compound  space group  method  remark  enthalpy of mixing ΔH_mix from the Cm end members LaScTa₂O₈ and LaScNb₂O₈ [meV/atom]
NbTaScLaO₈  Cm  DFT-PBEsol  doubtful: the cell and its end members may not have kept one structure  1.549